We ran rev-vdW-DF2 on the band of the wag of BH2 bonded to Si (one mode per cell) at the reacting site after the step BH3(g) → BH2* + H* (at an adatom and the nearest rest atom (bare Si and bare Si)) on clean Si(111)-2×2 with adatoms (1.5 nm² cell) (remark: the product may have lower forms) and found that its harmonic wavenumber is 845 cm-1.
When the band of the torsion of CH3 bonded to C (mixed with the skeletal bend at Hf bonded to three N and O; 2 modes per cell) at the reacting site after the step O-H* + Hf(NEtMe)4 → O-Hf(NEtMe)3* + HNEtMe on amorphous SiO2 surface with 4.1 OH groups per nm² (1.5 nm² cell) is calculated with r2SCAN+rVV10 (remark: such values missed their lab check in r2SCAN+rVV10; one small patch, and a learned potential made the glass; the product may have lower forms; less sure, as it couples to atoms that were held), the harmonic wavenumber (intensity-weighted mean) is 318 cm-1 and the harmonic wavenumber with D in place of H is 264 cm-1.